Computed values

| Formula | System | Method | Remark | ¹⁷O NMR quadrupolar coupling parameter C_Q [MHz] |
|---|---|---|---|---|
| a-InGaZnO$_{4}$ (cooling rate 3 K/ps) | O atom (bonded to 1 In, 1 Ga and 1 Zn; 3.13 Å from the defect) at interstitial H (charge -1; as a hydroxyl; nearest metals Zn at 2.4 Å, Ga at 2.5 Å, In at 2.6 Å, In at 2.7 Å and Zn at 3.0 Å) | LAK on r²SCAN geometries | such values missed their lab check; a learned potential made the glass; it may ionize in a larger cell; metals trap two of the electrons, and in HSE06 such forms are almost never as stable as charge +1; includes a lasting rearrangement of the glass | 4.05 |